Calculated properties

| Compound | Space group | Case | Functional | Calculated band-gap energy [eV] |
|---|---|---|---|---|
| Al5 Ga1 Sb6 | Cm, #8 | (010) facet, thickness t = 19.8 Å | HSE06@PBE | 1.23 |
| YScInN3 | Imm2 | (010) surface, 4.7 Å film | DFT-PBE | 1.34 |